{"compound": "AgAl3As2Se2", "space_group": "P-4m2", "method": "DFT (LDA)", "remark": "without LO-TO splitting", "highest optical phonon frequency at Γ [1/cm]": 403}
{"compound": "Mn2FeNi", "space_group": "Pmm2", "system": "at 2 GPa", "method": "SG4", "remark": "without LO-TO splitting", "highest optical phonon frequency at Γ [1/cm]": 341}
{"compound": "Na2ZnGeS3Te", "space_group": "Cm", "system": "at the lattice parameters of Ag2ZnGeS3Te", "method": "SevenNet-0 (machine-learned potential)", "remark": "without LO-TO splitting", "highest optical phonon frequency at Γ [1/cm]": 365}
{"compound": "Sc-Zr-Ti-Co compound Sc3Zr2TiCo6", "space_group": "Cmmm", "system": "under biaxial strain of +2.4% in the (001) plane", "method": "PET-OMat-S (machine-learned potential)", "remark": "without LO-TO splitting", "highest optical phonon frequency at Γ [1/cm]": 289}
{"compound": "ordered Cd0.25Zn0.5Hg0.25Se0.25Te0.75", "space_group": "Cm", "system": "under biaxial strain of -1% in the (001) plane", "method": "Stillinger-Weber (force field)", "remark": "without LO-TO splitting", "highest optical phonon frequency at Γ [1/cm]": 293}
{"compound": "SrMg2P2O8", "space_group": "R-3", "method": "DFT (r2SCAN)", "remark": "without LO-TO splitting", "highest optical phonon frequency at Γ [1/cm]": 1189}
{"compound": "PbZn2CdSe2Te2", "space_group": "Cm", "method": "PET-OMat-S (machine-learned potential)", "remark": "doubtful: this method may have relaxed the cell to another structure than the given one; without LO-TO splitting", "highest optical phonon frequency at Γ [1/cm]": 208}
{"compound": "lutetium nitride Lu4N3", "space_group": "I4/mmm", "method": "DFT (PBEsol)", "remark": "without LO-TO splitting", "highest optical phonon frequency at Γ [1/cm]": 522}